DFT results

1. Pt4Ni6LiAu (I4/mmm): DFT-r2SCAN (remark: doubtful) energy of formation -0.10 eV/atom
2. Al5Ti (C2/m): DFT (LDA) volume 15.7 Å³/atom